First-principles data

Within GGA-PBEsol, wurtzite MgS (P6₃mc, #186) is found to have a mean electron mass of 0.25 m_e. Si3GeO8 (Pmmm) was studied in GGA-PBEsol, where its mean electron mass equals 0.42 m_e. MgZn₂O₃ (Imm2, #44) was studied in GGA-PBEsol, where its mean electron mass equals 0.22 m_e. Within MS2, SrSnO3 (R-3) is found to have a mean electron mass of 0.36 m_e. Within PBEsol+D3, ordered ZnS₀.₅Se₀.₅ (P3m1, #156) (+1.5% biaxial strain in the (0001) plane) is found to have a mean electron mass of 0.14 m_e. SnGePbSiO₈ (Imm2, #44) was studied in GGA-PBEsol, where its mean electron mass equals 0.17 m_e. Within GGA-PBEsol, AgTa₃O₈ (Pmmn, #59) is found to have a mean electron mass of 1.11 m_e. Within GGA-PBE, a sheet of ZrSnS4 (+2% uniaxial strain in its plane, at right angles to a shortest lattice vector) (remark: doubtful: the gap is so narrow that the bands may be inverted) is found to have a mean electron mass of 0.40 m_e. Within PBE+D3(BJ), ordered Mg₀.₅Zn₀.₅I₂ (P2/m, #10) is found to have a mean electron mass of 0.55 m_e. Within LDA, SnHfSiO₆ (P2, #3) (+1.5% uniaxial strain along [010]) is found to have a mean electron mass of 0.77 m_e. Within GGA-PBE, In₃Ga₂AlP₆ (Cm, #8) (on the lattice of In3Ga2AlAs6) (remark: doubtful: the gap is so narrow that the bands may be inverted) is found to have a mean electron mass of 0.03 m_e. Within r²SCAN, normal spinel MnGa₂O₄ is found to have a mean electron mass of 0.28 m_e.